1. Y2Ir3Al [R-3m]: phonons alone in PBEsol, at 300 K, with spin-orbit coupling phonon-limited electrical resistivity at room temperature including spin-orbit coupling 42.14 uOhm cm, electron λ_mfp (300 K, with SOC) 4.4 nm
2. BiPtSe [P2_13]: phonons alone in PBEsol, at 300 K, with spin-orbit coupling phonon-limited electrical resistivity at room temperature including spin-orbit coupling 50.84 uOhm cm, electron λ_mfp (300 K, with SOC) 5.2 nm